First-principles data

Within r2SCAN+rVV10, the etch step (*Ge)(*GeH)GeF2 + HF(g) + H2O(g) → (*Ge)GeF3 + *GeH2 + H2O(g) (HF breaking the Ge-Ge chain bond, with H2O as the proton's relay; once the site has reacted with 1 HF) on H-terminated Ge(110) (one H per surface Ge atom) (supercell cross-section 1.36 nm²) (remark: its k-points omit Γ, so the gap may be too wide) is found to have a slab valence band maximum (VBM) including surface states, relative to vacuum, before reaction of -5.24 eV, a slab LUMO energy vs. vacuum before the reaction step of -3.19 eV and a slab HOMO energy vs. vacuum after reaction, with any gas-phase product removed of -5.46 eV.
Within r2SCAN+rVV10, a full inhibitor layer of aniline (bound by aniline + OH* → C6H6N* + H2O) on amorphous SiO2 with 4.1 OH per nm² (1.45 nm² cell, 3.4 molecules per nm²) (remark: one patch of a glass that a learned potential made; the full layer is unfavourable at 200 °C and 100 Pa; the slab has a lower form; this layer may not form) is found to have a highest occupied state of the slab referenced to the vacuum level of -5.15 eV and a LUMO energy of the slab relative to the vacuum level of -1.30 eV.